Computed values

Task: estimate the HSE06 on r2SCAN geometries result for SiGe:B (F-43m, [B] = 1.5×10²¹ cm⁻³, 6.25% of the Ge sublattice) (non-SOC calculation, ordered alloy host at its undoped r2SCAN lattice constants, periodic neutral impurity array) (remark: not checked against measurements).
Answer: VBM position above EF 0.438 eV and height of the conduction-band minimum (CBM) above the Fermi energy 1.462 eV

Task: estimate the r2SCAN ΔSCF on r2SCAN+rVV10 geometries result for an S atom (in ClOS; bonded to O and Cl) of reacted SOCl2 (split into ClOS (on Si) and Cl (on Si)) on H-terminated Si(100)-(2×1) (one H per dimer atom) (adsorbed at a surface density of 0.85 × 10¹⁴ per cm²) (remark: its lab check passed, but had no case like this; other products may be lower; less sure, as electrons probably drifted into a level that the hole pulls down).
Answer: S 2p3/2 binding energy (referenced to the vacuum level of the adsorbate-free surface, calibrated to one measured line) 169.33 eV

Task: estimate the r2SCAN ΔSCF on r2SCAN+rVV10 geometries result for a surface Rh atom (bonded to 9 Rh, and to W of the adsorbate; level with the adsorbate-free surface's top heavy atom) beside reacted WCl6 (split into Cl5W (on Rh) and Cl (on Rh)) on bare Rh(111) slab (adsorbed at a surface density of 1.01 × 10¹⁴ per cm²) (remark: its lab check passed, but had no case like this; other products may be lower).
Answer: Rh 3d5/2 XPS peak position on a Fermi-referenced binding-energy scale calibrated with one measured line 307.25 eV, Rh 3d5/2 binding energy shift relative to the substrate peak 0.03 eV, initial-state contribution to the substrate-referenced rhodium 3d5/2 binding-energy shift -0.24 eV and final-state contribution to the Rh 3d5/2 core-level shift relative to the substrate peak 0.27 eV

Task: estimate the transition-state theory on HSE06-D3(BJ)//r2SCAN+rVV10 result for the reaction C2H3O2* + NH3 → AcOH + NH2* at a full inhibitor layer of acetic acid (bound by AcOH + OH* → C2H3O2* + H2O; 0.7 per nm²) on methylated amorphous SiO2 (a model of SiOCH), with 2.8 Si-CH3 and 1.4 OH per nm² (1.45 nm² cell, gas at 10 Pa) (remark: r2SCAN+rVV10 missed its lab check on layers' densities and losses; one patch of a glass that a learned potential made; the slab may have a lower form).
Answer: log10 of net reaction events per site per second at 150 °C, disregarding competing reactions -3.7, log10 of net reaction events per site per second at 250 °C, disregarding competing reactions -2.9, log10 of net reaction events per site per second at 350 °C, disregarding competing reactions -2.4 and log10 of net reaction events per site per second at 450 °C, disregarding competing reactions -2.0